DFT results

When Ti2ZnN in P63/mmc (+2.4% [1-100] uniaxial strain) is calculated with hybrid DFT (HSE06), the DOS within ~0.2 eV of EF is 0.328 states/eV per atom, the ΔE vs. the undeformed cell is 7.065 meV per atom and the uniaxial normal stress (compression negative) is 7.088 GPa. When NbNiB4 in Cmmm is calculated with DFT (r2SCAN), the V/N is 8.4 Å3/atom. We ran DFT (r2SCAN) on In4BP5 in R3m and found that its frequency of the lowest Γ-point optical mode (negative values denote imaginary frequencies) is 40.48 cm⁻¹. When BaSrSeTe in R3m is calculated with PET-MAD-S 1.6 (machine-learned potential), the VRH shear modulus G is 22.51 GPa, the isotropic Young's modulus in the Voigt–Reuss–Hill (VRH) scheme is 56.17 GPa, the elastic stiffness constant C11 is 65.19 GPa, the elastic stiffness constant C12 is 20.06 GPa, the elastic stiffness constant C13 is 26.07 GPa and the elastic stiffness constant C33 is 59.41 GPa. When Pt5Cu in Amm2 is calculated with PET-OMat-S (machine-learned potential), the ω_max(Γ) of the simulation cell is 181.9 cm⁻¹. We ran DFT-PBEsol on Na2HgTe2 in I4/mmm and found that its median of the optical transition energies is 4.039 eV. We ran DFT (r2SCAN) on B2 ScAl in Pm-3m and found that its DOS within ~0.4 eV of EF is 0.463 states/eV per atom, its VRH shear modulus G is 47.60 GPa, its isotropic Young's modulus in the Voigt–Reuss–Hill (VRH) scheme is 119.7 GPa, its elastic stiffness constant C11 is 101.4 GPa, its elastic stiffness constant C12 is 72.36 GPa and its elastic stiffness constant C44 is 99.45 GPa. When Zr6CdAg in Pm-3 is calculated with r2SCAN+SOC, the V/N is 21.7 Å3/atom. When Hg2Zn3S2Te3 in Imm2 (+2% [100] uniaxial strain) is calculated with PET-MAD-S 1.6 (machine-learned potential), the frequency of the lowest Γ-point optical mode (negative values denote imaginary frequencies) is 14.09 cm⁻¹. When Na2PtI6 in R-3 (-3% [11-20] uniaxial strain) is calculated with PET-OMat-S+D3(BJ) (machine-learned potential) (remark: without LO-TO splitting), the highest optical phonon frequency at Γ is 175 cm⁻¹. We ran hybrid DFT (HSE06) on Au3BiTe4 in C2/m (remark: without LO-TO splitting) and found that its highest optical phonon frequency at Γ is 174 cm⁻¹. We ran DFT (r2SCAN) on TaFeIrAl in F-43m and found that its DOS within ~0.2 eV of EF is 0.314 states/eV per atom, its Fermi-surface average of vF is 3.874 10⁵ m/s, its spin polarisation of the electronic states near the Fermi level is 93.49 % and its largest local spin magnetic moment μ_spin is 1.352 μ_B. When chalcopyrite CuAlTe2 ((001)-plane biaxial strain: -0.8%) is calculated with M11, the calculated bandgap is 6.56 eV. In the lab, unstrained CuAlTe2 (I-42d) shows a band gap of 2.06 eV. When L1₂-ordered Pt3Ag (-0.8% [001] uniaxial strain) is calculated with WC, the Fermi-surface average of vF is 4.218 10⁵ m/s. We ran rev-vdW-DF2 on CaZnAsF in P4/nmm and found that its electron band mass is 0.23 m_e. When HfZrRuZn in I4/mmm is calculated with MS-PBEl, the V/N is 17.5 Å3/atom. When In2SnSe in I-42d is calculated with hybrid DFT (HSE06), the V/N is 33.0 Å3/atom. When Ga4NPSbAs in I-4 is calculated with MN15-L (remark: doubtful), the electron band mass is 0.19 m_e. We ran DFT (LDA) on ordered Si0.5Sn0.5 in Pmma (under an applied pressure of 4 GPa) and found that its V/N is 24.6 Å3/atom. We ran PBEsol+SOC on CoAu2AgIn in P3m1 and found that its magnetic moment per atom is 0.29 μB per atom. We ran PBEsol+D3 on Li2CdSnTe4 in I-4 and found that its calculated bandgap is 1.03 eV. When FeRuCuAl3 in I4/mmm is calculated with PET-OMat-S (machine-learned potential), the formation energy is -0.43 eV/atom. We ran DFT (r2SCAN) on tetragonal ZnP2 (-2.25% [001] uniaxial strain) and found that its ΔE vs. the undeformed cell is 3.370 meV per atom and its uniaxial normal stress (compression negative) is -2.415 GPa. We ran r2SCAN+D3(BJ) on BaIn2O4 in Fd-3m and found that its frequency of the lowest Γ-point optical mode (negative values denote imaginary frequencies) is 98.89 cm⁻¹, its average electronic part of the relative permittivity is 4.014, its isotropically averaged refractive index n(λ → ∞) is 2.004 and its double refraction (ne − no) is 0.000. We ran DFT-PBEsol on Cs2MoOBr5 in I4mm ((001)-plane biaxial strain: -3%) (remark: without LO-TO splitting) and found that its highest optical phonon frequency at Γ is 954 cm⁻¹. When MgAlInS4 in P222 is calculated with r2SCAN+D3(BJ), the hole eff. mass (directional harmonic avg.) is 1.299 m_e, the ω_max(Γ) of the simulation cell is 464.6 cm⁻¹ and the mixing energy relative to MgIn2S4 and MgAl2S4 in the P-42m structure is -4.047 meV per atom. We ran PET-OMat-S (machine-learned potential) on BaCaZnIn in F-43m and found that its VRH shear modulus G is 13.50 GPa, its isotropic Young's modulus in the Voigt–Reuss–Hill (VRH) scheme is 34.71 GPa, its elastic stiffness constant C11 is 39.81 GPa, its elastic stiffness constant C12 is 20.58 GPa, its elastic stiffness constant C44 is 16.95 GPa and its Poisson's ratio νH in the Hill approximation is 0.286. When BaZnOS in P63mc is calculated with r2SCAN+D4, the frequency of the lowest Γ-point optical mode (negative values denote imaginary frequencies) is 51.62 cm⁻¹, the average electronic part of the relative permittivity is 4.591, the isotropically averaged refractive index n(λ → ∞) is 2.143 and the double refraction (ne − no) is -0.200. When CdZn2STe2 in I-4m2 (-1.5% [001] uniaxial strain) is calculated with DFT (r2SCAN), the frequency of the lowest Γ-point optical mode (negative values denote imaginary frequencies) is 39.29 cm⁻¹. We ran WC on Sr3Sc2O6 in I4/mmm and found that its hole eff. mass (directional harmonic avg.) is 1.256 m_e. We ran DFT (LDA) on Zr2Zn3In in Pmm2 and found that its V/N is 17.4 Å3/atom. When Mo2S2SeTe in Cm is calculated with PET-OMAD-S+D3(BJ) (machine-learned potential), the formation energy is -0.77 eV/atom.